Formula	Symmetry	System	Method	Remark	Result
Cs1 Cu1 P1 Se2 Te1	P2_1/c, #14	-	HSE	-	lattice thermal conductivity along the a axis at 300 K from the Boltzmann transport equation with HSE06 0.33 W/m·K; HSE06 phonon thermal conductivity in the b direction at 300 K from Boltzmann transport theory 0.25 W/m·K; κ_L along c at 300 K (HSE06, phonon BTE) 0.52 W/m·K; cutoff MFP giving half of the total lattice thermal conductivity at 300 K by the BTE with the HSE06 hybrid functional 6.8 nm; isotopically pure mean κ_L at 300 K (HSE06, BTE) 0.32 W/m·K; four-phonon scattering rate normalized to the total rate for heat-carrying phonons at 300 K (BTE at the HSE06 level) 25.0 %
Y4Cr2NbSbO14	C2	-	r2SCAN+U	-	degree of cancellation of the positive thermal expansivity contribution by negative-γ phonon modes at T = 300 K (Hubbard-corrected r2SCAN) 0.00 %; α_V/3 (r2SCAN+U, full QHA, 300 K) 8.8 10⁻⁶/K
Sn3TeS5	I212121	-	r2SCAN+rVV10 with the gap of HSE06, with independent particles	-	thin-film extinction coefficient (k) at λ = 193 nm 1.71; film n at 193 nm 1.99
Be4 Ge4 Hf3 Lu1	Fmm2, #42	(012) face	r²SCAN	-	specific surface energy 1.71 J/m2
NaBa4Be2Zr2B6O18Cl3	P42nm	-	r²SCAN	without LO-TO splitting	highest Γ-point phonon frequency 1401 cm⁻¹
Cu1 Er1 O2	P2/c, #13	-	r2SCAN+U	4f moments left out	magnetization M 0.00 μ_B/atom
Ga4 In6 Te25	C2/m, #12	-	an independent-particle absorption spectrum (r2SCAN+rVV10, shifted to HSE06's gap)	by direct transitions alone, 0.60 eV above the indirect gap	photon energy at which the absorption coefficient reaches 1 μm⁻¹ 1.55 eV
Fe6 Ge1 Sb4 Ta5	P1, #1	-	r²SCAN	-	max. atomic moment 2.35 Bohr magnetons; saturation magnetization 0.00 T; energy gain of the FM state over the most stable alternative spin configuration -7 meV per magnetic atom
Hf1 N1 Ta1	P4/nmm, #129	-	r²SCAN	-	shear modulus of elasticity 124 GPa; Young's modulus 317 GPa
C1 Li1 Si1	P-3m1, #164	-	r²SCAN	-	shear modulus of elasticity 51 GPa; Young's modulus 121 GPa
Ag1 Cd3	Pm-3m, #221	(111) face	r²SCAN	-	specific surface energy 0.44 J/m2
Al1 B1 C1 Mg1 O6	R3, #146	-	r2SCAN+rVV10	-	volume 8.6 Å³/atom
P1 S1 Si1	Pbam, #55	temperature: 300	HSE	-	HSE06 BTE lattice thermal conductivity κ_L in the best-conducting direction at 300 K 29.07 W/m·K; isotopically pure mean κ_L at 300 K (HSE06, BTE) 16.59 W/m·K; four-phonon scattering rate normalized to the total rate for heat-carrying phonons at 300 K (BTE at the HSE06 level) 16.6 %; cutoff MFP giving half of the total lattice thermal conductivity at 300 K by the BTE with the HSE06 hybrid functional 46.9 nm; lattice thermal conductivity along the a axis at 300 K from the Boltzmann transport equation with HSE06 10.10 W/m·K; HSE06 phonon thermal conductivity in the b direction at 300 K from Boltzmann transport theory 10.09 W/m·K
stannite Cu2ZnSiS4	I-42m, #121	temperature: 600, bands: hse06, doping: 21	Boltzmann transport with scattering in proportion to the density of states (r2SCAN's bands fitted to HSE06's, with spin-orbit coupling)	-	p-type Seebeck coefficient S (p = 10²¹ cm⁻³, T = 600 K, τ⁻¹ ∝ DOS) 61 uV/K
Be1 O4 Y2	Pnma, #62	-	HSE	-	calculated bandgap 5.76 eV
Ag6 Al7 O12	P-31m, #162	-	r²SCAN	-	volumetric mass density 6.27 g/cc; crystal binding energy relative to isolated atoms 5.35 eV atom⁻¹; N(E_F) 0.054 per eV per atom